Calculated properties

Crystal & System & Theory & Remark & Result \\
\hline
Si$_{0.5}$Ge$_{0.5}$(100)-(2×1):H (1 H per dimer atom) & reaction Ge-H* + Si2H6 → Ge-SiH3* + SiH4, simulation cell cross-section 1.22 nm² & optB88-vdW//r2SCAN+rVV10 & r2SCAN+rVV10 missed its lab check on barriers; one random arrangement of the alloy & activation barrier (from the adsorbed state) 2.13 eV; transition-state energy (relative to the separated reactants) 1.67 eV \\
otherwise hydrogen-terminated Si(001) 2x1 surface & reaction PH2C(CH3)3(g) → PHC(CH3)3* + H* (dissociative adsorption) at the two atoms of one dimer (bare Si and bare Si), periodic surface cell, 2.36 nm² & rev-vdW-DF2//r2SCAN+rVV10 & r2SCAN+rVV10 missed its lab check on barriers & activation barrier (from the adsorbed state) 0.56 eV; transition-state energy (relative to the separated reactants) -0.92 eV; reverse barrier 1.49 eV \\